DFT results

At the transition-state theory on r²SCAN+rVV10 level, the reaction O-H* + WCl5 → O-WCl4* + HCl on methyl-functionalized amorphous SiO2 (model of SiOCH) with 2.8 Si-CH3/nm² and 1.4 OH/nm² (at a gas pressure of 10 Pa, in a 1.45 nm² simulation cell) (remark: this method missed its lab check on sticking probabilities; one patch of a glass that a learned potential made; the slab may have a lower form) shows an activation energy for reaction out of the adsorbed state from the Arrhenius equation at 250 °C of 0.51 eV, a log10(ν / s⁻¹) of the reaction out of the adsorbed state at 250 °C of 12.4, a common logarithm of the forward reaction rate coefficient (per second, from the adsorbed state) at 250 °C of 7.6, a log kb (base 10, backward reaction, s⁻¹) at 250 °C of 8.8 and a base-10 logarithm of the reactive sticking coefficient, 250 °C of -2.3.
At the transition-state theory on r²SCAN+rVV10 level, the reaction WF6 → WF5* + F* at a full inhibitor layer of acetylacetone (enol) (bound by Hacac + NH2* → C5H7O2* + NH3; 3.4 per nm²) on amorphous Si3N4 with 4.3 NH2 and 4.3 NH per nm² (1.16 nm² cell, gas at 10 Pa) (remark: not checked against measurements; from a constrained structure, not a true saddle; its edge-sharing tetrahedra may be unusually reactive; one patch of a glass that a learned potential made; the slab has a lower form; with estimated vibrations) shows an activation energy for reaction out of the adsorbed state from the Arrhenius equation at 400 °C of 1.39 eV, a log10(ν / s⁻¹) of the reaction out of the adsorbed state at 400 °C of 12.7, a common logarithm of the forward reaction rate coefficient (per second, from the adsorbed state) at 400 °C of 2.2, a log kb (base 10, backward reaction, s⁻¹) at 400 °C of 6.2 and a base-10 logarithm of the per-site forward rate in s⁻¹ at 400 °C, assuming no reverse reaction of -7.8.